First-principles data

BN(0001) [P6_3/mmc]/Ag3AsS3(11-20) [R3c] by r2SCAN+rVV10 -> work of separation 0.304 J/m², shortest distance across 3.09 Å, interface dipole -0.441 eV
Fe3Si(110) [Fm-3m]/Bi2In4S9(001) [P2_1/m] by r2SCAN+rVV10 (remark: this method failed a lab check: work of separation) -> work of separation 1.92 J/m²
Ni(110) [Fm-3m]/FeNi3(110) [Pm-3m], fit 3 by r2SCAN+rVV10 -> work of separation 5.88 J/m², shortest distance across 2.43 Å, contact potential 0.217 eV
Pnnm Pd2B(010) on Fm-3m Cu(100), fit 2 by r2SCAN+rVV10 -> work of separation 2.76 J/m², shortest distance across 2.43 Å, contact potential -0.0519 eV
P63/mmc Ta2AlC(0001) on Pnma CoB(001) by r2SCAN+rVV10 -> work of separation 6.96 J/m², shortest distance across 2.39 Å, contact potential -0.0564 eV
LaZn(110) [Pm-3m]/CoSi2(110) [Fm-3m], fit 2 by r2SCAN+rVV10 -> work of separation 2.84 J/m², shortest distance across 2.47 Å, contact potential -1.83 eV
Y5Ge3(0001) [P6_3/mcm]/TaB2(10-11) [P6/mmm] by r2SCAN+rVV10 -> work of separation 2.42 J/m², shortest distance across 2.34 Å, contact potential -0.682 eV
Pd2Si(0001) [P-62m]/Cu(111) [Fm-3m] by r2SCAN+rVV10 -> work of separation 2.91 J/m², shortest distance across 2.48 Å, contact potential -0.427 eV